Calculated properties

* the reaction CH3CCC(CH3)O* → CH3CCCCH3* + O* on Al/Ni-terminated NiAl(110): rev-vdW-DF2 (remark: this method missed its lab check) forward activation barrier from the adsorbed reactant 0.86 eV, apparent activation energy relative to the gas-phase reactant -1.81 eV
* amorphous ternary oxide containing indium and zinc in a mole ratio of 1 to 3, Zn atom (bonded to 5 O; 3.75 Å from the defect) at an O vacancy (charge +2; the missing O was bonded to 3 In and 1 Zn; nearest metals Zn at 1.7 Å, In at 2.6 Å, In at 2.7 Å, In at 2.8 Å and Zn at 3.2 Å): LAK on r2SCAN geometries (remark: such values missed their lab check; a learned potential made the glass; includes a lasting rearrangement of the glass) ⁶⁷Zn quadrupole coupling constant (C_Q) 20.6 MHz
* amorphous Si₃N₄ with 4.3×10¹⁴ cm⁻² NH₂ and 4.3×10¹⁴ cm⁻² NH, RuO4 adsorbed on a full inhibitor layer of methanesulfonic acid (bound by MeSO3H + NH2* → CH3SO3* + NH3; 3.4 per nm²), less one molecule per cell,, 1.16 nm² cell, gas at 10 Pa: transition-state theory on r2SCAN+rVV10 (remark: not checked against measurements; one patch of a glass that a learned potential made; the slab has a lower form; with estimated vibrations) base-10 logarithm of the equilibrium fractional coverage of the intact adsorbate at 250 °C, without reactions -5.3
* CH₃ + H⁻ channel of DEA to gaseous CH₄: r2SCAN-D4//ωB97X-D3(BJ) (remark: not checked against measurements) thermodynamic threshold (T = 0 K) 3.57 eV
* Ru(tmm)(CO)3 adsorbed on Ru(0001) precovered with 5.0 O per nm², 1.59 nm² cell, tmm: trimethylenemethane: rev-vdW-DF2 (remark: this method missed its lab check on clean surfaces; an adsorbed state may be short-lived) change in adsorption energy relative to the clean surface (positive = weaker binding) 0.82 eV
* reaction N(CH₃)₂* + NH₃* → HN(CH₃)₂* + NH₂* on the N/Ti-terminated TiN(100) surface: harmonic transition-state theory on optB88-vdW//rev-vdW-DF2 (remark: the same calculation in rev-vdW-DF2 missed its lab check on barriers; a lower minimum lies just before the saddle) log10 of the forward rate constant in s⁻¹ at 200 °C, per site at unit coverages 11.0, log10 of the forward rate constant in s⁻¹ at 300 °C, per site at unit coverages 11.3, log10 of the forward rate constant in s⁻¹ at 400 °C, per site at unit coverages 11.6
* amorphous In-Ga-Zn oxide (In:Ga:Zn = 1:3:2), O atom (bonded to 2 In and 2 Ga at 1.91 to 2.18 Å), defect-free, quenched sample 5: r2SCAN with semicore states (remark: such values missed their lab check; a learned potential made the glass) ¹⁷O quadrupole coupling C_Q (eQV_zz/h) -0.73 MHz
* elementary step CH₂CH* → CH₂* + CH* on Si-terminated IrSi(011) (b < a < c setting): RPBE//rev-vdW-DF2 (remark: not checked against measurements) ΔE_rxn (species adsorbed separately) 1.01 eV